Simulation summary

When the Ru(0001)/w-AlN(0001)/Ru(0001) junction in short circuit (8 cation planes thick, hcp Ru strained to fit the film, abrupt single-domain model, with 2/3 N added for each outermost cation at its top interface, polarized toward the top interface) is calculated with LDA on r²SCAN+rVV10 geometries (remark: not checked against measurements; includes any change in the interface's reconstruction), the energy of the N-enriched interface relative to the stoichiometric one (N<sub>2</sub> reservoir at 0 K, no corrections) is -1.31 eV per N added.
When a short-circuited Mo(110)/HfO<sub>2</sub>(001)/Mo(110) capacitor with a polar Pca2_1 film (8 cation planes thick, bcc Mo strained to fit the film, abrupt single-domain model, polarization counted from cubic fluorite, with 1/2 N added for each outermost cation at its top interface, polarized away from the top interface) is calculated with PBEsol with a finer k-mesh on r²SCAN+rVV10 geometries (remark: not checked against measurements; includes any change in the interface's reconstruction), the energy of the N-enriched interface relative to the stoichiometric one (N<sub>2</sub> reservoir at 0 K, no corrections) is -1.97 eV per N added.